With DD-PBE0 on HSE06 geometries, we obtain for O_{i}-Cl_{C} in 4H-silicon carbide (4H polytype, charge 0, spin 1/2, on the quasi-cubic site of C, about Cs symmetry) a net spin magnetization summed over all C sites of 0.29 electrons, a net spin magnetization summed over all Cl sites of 0.02 electrons, a net spin magnetization summed over all O sites of 0.00 electrons and a net spin magnetization summed over all Si sites of 0.69 electrons.